Computed values

Q: What does r²SCAN+rVV10 give for LaTiSb3 (Pbcm, orthorhombic)?
A: The Fermi-level DOS projected onto La 5d orbitals (per eV per La atom) is 0.28, the Fermi-level DOS projected onto La 4f orbitals (per eV per La atom) is 0.081, the Fermi-level DOS projected onto Ti 3d orbitals (per eV per Ti atom) is 0.80, the Fermi-level DOS projected onto Sb 5s orbitals (per eV per Sb atom) is 0.026 and the Fermi-level DOS projected onto Sb 5p orbitals (per eV per Sb atom) is 0.26.

Task: estimate the r²SCAN+U result for Fr2NpCl6 (Fm-3m, cubic).
Answer: nearest-neighbour bond length d(Np–Cl) 2.61 Å and nearest-neighbour bond length d(Fr–Cl) 3.83 Å